Computed values

At the PBEsol+DMFT at 600 K with a fixed double counting level, Zr6PtSb2 (P-62m) shows a share of the density of states projected onto magnetic ions at the poorer gap edge in dynamical mean-field theory (0 if there is no gap or a wide band sets it) of 0.00 %.

According to r2SCAN+DMFT at 600 K with a fixed double counting, Fe2Co3Al (Cmmm) has a share of the density of states projected onto magnetic ions at the poorer gap edge in dynamical mean-field theory (0 if there is no gap or a wide band sets it) of 0.00 %.